DFT results

At the PBEsol on HSE06 geometries level, a nearest-neighbor $\mathrm{Ge_{Al}}$–$\mathrm{Zn_{Al}}$ pair in wurtzite aluminium nitride (charge -1, spin 1/2, about C1 symmetry, nucleus: Al with 4 N at 1.89 to 1.90 Å, 5.22 Å from the atom with the most spin) (remark: this charge is never the stable one; the isotropic part lacks core polarization) shows an isotropic ²⁷Al hyperfine coupling a of 16.1 MHz and an axial ²⁷Al hyperfine coupling b (A∥ = a + 2b) of 0.30 MHz.
At the HSE06 level, a nearest-neighbor $\mathrm{Ga_{Al}}$–$\mathrm{Cu_{i}}$ pair in α-aluminum(III) oxide (charge 0, spin 1/2, about C3 symmetry, nucleus: Al with 6 O at 1.85 to 2.00 Å, 2.79 Å from the atom with the most spin, mean of 3 alike) (remark: this charge is never the stable one; the isotropic part lacks core polarization) shows an isotropic ²⁷Al hyperfine coupling a of -2.53 MHz and an axial ²⁷Al hyperfine coupling b (A∥ = a + 2b) of 0.45 MHz.